Simulation summary

With PBEsol, we obtain for HfZr3O8 [P-4m2] (-0.75% biaxial strain in the (001) plane) an average volume per atom of 11 Å^3/atom.
With HSE06@PBE, we obtain for Mg₂TlAlCl₈ [Cmmm] (at 1.5 GPa) a calculated lowest direct bandgap of 3.674 eV.
Calculations on Co2ZnAs [Fm-3m] with MACE-MPA-0 (machine-learned potential) yield an incompressibility of 172 GPa.
Calculations on a sheet of Sn₂BiPCl₂ with PBEsol yield a directionally averaged hole effective mass (harmonic mean) of 0.112 m_e.